DFT results

DFT-HSE06 run on m-hafnium(IV) oxide, (La_Hf + F_O) complex, most stable configuration of each charge state (remark: its two charges lie on unlike sites or axes; a charge isn't stable at this strain; not checked against measurements) finished: ε(0/-2) − E_VBM at +2% biaxial (001) strain = 5.631 eV